r2SCAN+rVV10 predicts that La3Zn3Ga2 [Cmcm] has a formation energy of -0.53 eV/atom.
r²SCAN predicts that InNb6Te8 [P-6] has a formation energy of -0.51 eV/atom.
r²SCAN predicts that NaNd(CO3)2 [Pmc21] has a formation energy of -2.29 eV/atom.
r²SCAN gives holmium rhodium arsenide (HoRh3As2) [C2/m] a formation energy of -0.94 eV/atom.